Computed values

Formula  System  Functional  Remark  Result
gaseous GeF4(SMe2)  name: (dimethyl sulfide)tetrafluorogermanium  binary-encounter-Bethe (BEB) theory on Hartree-Fock orbitals with an ωB97M-V threshold  not checked against measurements  total electron-impact ionization cross section at 100 eV 14.0 Å²; total electron-impact ionization cross section at 200 eV 12.1 Å²; total electron-impact ionization cross section at 500 eV 7.59 Å²; total electron-impact ionization cross section at 1000 eV 4.73 Å²
gas-phase negative ion formation via e⁻ + SiH₂ClBr → SiHClBr⁻ + H  -  ωB97M-V//ωB97X-D3(BJ)  not checked against measurements  0 K thermochemical threshold energy 1.32 eV
a-InGaZnO (In:Ga:Zn = 5:1:6)  O atom (bonded to 2 In and 1 Zn; 2.49 Å from the defect) at an O vacancy (charge +2; the missing O was bonded to 3 In; nearest metals In at 2.3 Å, In at 2.5 Å, In at 3.0 Å, In at 3.2 Å and In at 3.3 Å)  r²SCAN  not checked against measurements; a learned potential made the glass; includes a lasting rearrangement of the glass; without the cell's charged background, about 0.2 eV higher per unit of positive charge; with the core hole its sign may differ  initial-state O 1s core-level shift (CLS) from the mean O binding energy in the defect-free film 0.18 eV; initial-state ΔBE(O 1s) vs. the same atom without the defect 0.31 eV
a-InGaZnO₄  In atom (neighbours O at 2.01, 2.13, 2.25, 2.49 and 2.58 Å; nearest metal Ga at 3.13 Å; 2.06 Å from the defect) with the most spin in its sphere at an O vacancy (charge +1; the missing O was bonded to 3 In and 1 Zn; nearest metals In at 2.1 Å, In at 2.3 Å, In at 2.4 Å, Zn at 2.4 Å and Zn at 3.0 Å)  LAK on r²SCAN geometries  a learned potential made the glass; it may ionize in a larger cell; this form is never the stable one in HSE06  s-channel spin population in the atom's projector augmented-wave sphere 0.112 electrons; spin-up minus spin-down p occupancy of the atom's PAW sphere 0.063 electrons; d-orbital spin population in the atom's PAW sphere -0.002 electrons